DFT results

C10H10O2S2 (P21) by r²SCAN+rVV10 -> m_h* (2° from a) 1.4 m0, b-axis hole effective mass 8.8 m0, m_h at 2° to the (001) plane normal 16 m0
stannite Cu2HgGeS4 (I-42m) by r²SCAN -> basal-plane hole effective mass 0.84 m0, c-axis hole effective mass 0.86 m0
BaTbNpO6 (P-31c) by r²SCAN -> basal-plane hole effective mass 8.2 m0, c-axis hole effective mass 2.8 m0
NiV2O6 (P42/mnm) by r²SCAN+U -> basal-plane hole effective mass 2.5 m0, c-axis hole effective mass 3.4 m0
VF3 (C2/c) by r²SCAN+U -> b-axis hole effective mass 7.0 m0, m_h* at 13° from [10−1] 7.1 m0, m_h* at 19° from [101] 9.7 m0
LaCuO3 (Ama2) by r²SCAN -> m*_h,a 3.7 m0, b-axis hole effective mass 6.6 m0, c-axis hole effective mass 11 m0
K2BiScTe4 (P2/m) by r²SCAN+rVV10 -> m_h* (2° from a) 0.91 m0, b-axis hole effective mass 1.1 m0, m_h at 2° to the (001) plane normal 5.3 m0
Ca3PbPo4 (Pmmm) by r²SCAN+rVV10 -> b-axis hole effective mass 0.059 m0, m*_h,a 2.1 m0, c-axis hole effective mass 3.0 m0
Nb3SeICl6 (P3m1) by r²SCAN+rVV10 -> basal-plane hole effective mass 9.5 m0, c-axis hole effective mass 5.8 m0
Ti2PdPtSn2 (Pm) by r²SCAN -> b-axis hole effective mass 1.3 m0, m*_h,a 1.3 m0, hole effective mass perpendicular to the ab plane 1.6 m0
Ag2TeS3 (Cmc21) by r²SCAN+rVV10 -> m*_h,a 0.97 m0, c-axis hole effective mass 1.8 m0, b-axis hole effective mass 2.5 m0
Ac2NpN2Te2 (C2/m) by r²SCAN+rVV10 -> b-axis hole effective mass 0.26 m0, m_h* (11° from a) 34 m0